Simulation summary

Within r²SCAN+U+rVV10, Tl2CoCl4 (P21/m) is found to have a cobalt electric field gradient (V<sub>zz</sub>) of 1.05 ×10²¹ V/m², a Co quadrupolar asymmetry parameter η<sub>Q</sub> of 0.18, a Co quadrupolar coupling magnitude of 10.7 MHz and a highest nuclear quadrupole resonance frequency of cobalt of 2.28 MHz.

Within r2SCAN, ThCo2Sn2 (P4/nmm) is found to have a Sn 5s orbital occupancy per atom of 1.3, a centre of gravity of the occupied Sn 5s states with respect to the Fermi energy of -7.90 eV, a Sn 5p orbital occupancy per atom of 2.9 and a centre of gravity of the occupied Sn 5p states with respect to the Fermi energy of -3.12 eV.

Co2Fe3V(PO4)6 (P1) was studied in HSE06, where its calculated smallest direct gap equals 2.12 eV.

C4H11GaN2S2 (P21/c) was studied in r²SCAN+rVV10, where its B<sub>0</sub> equals 21 GPa.

K<sub>2</sub>Cd(SeCN)<sub>4</sub>·2H<sub>2</sub>O (C2/c) was studied in r²SCAN+rVV10, where its elastic stiffness C44 equals 5.2 GPa, its elastic stiffness C55 equals 4.6 GPa, its elastic stiffness C66 equals 9.5 GPa, its elastic stiffness C15 equals -2.0 GPa, its elastic stiffness C25 equals 0.4 GPa and its elastic stiffness C35 equals 1.4 GPa.

Within r²SCAN shifted to the HSE06 gap, lithium lutetium selenide (LiLuSe<sub>2</sub>) (R-3m) is found to have a calculated excess of the optical onset over the energy gap of 1.36 eV, an E<sub>onset</sub> (direct absorption, α = 10/μm) of 3.91 eV, an optical absorption coefficient for vertical transitions at a wavelength of 589 nm of 0.00 per μm and a maximum theoretical PV efficiency for a 0.5-micrometer-thick absorber (direct absorption only) of 0.1 %.

C11H9N5O8 (Cc) was studied in r²SCAN+rVV10, where its average net Bader charge per C atom equals 0.38 e, its average net Bader charge per H atom equals 0.33 e, its average net Bader charge per O atom equals -0.68 e and its average net Bader charge per N atom equals -0.34 e.

Mg<sub>3</sub>Sn<sub>5</sub> intermetallic (P4/mmm) was studied in r2SCAN, where its hyperbolic window width equals 0.00 eV and its average interband ε₂ between 800 and 2500 nm equals 63.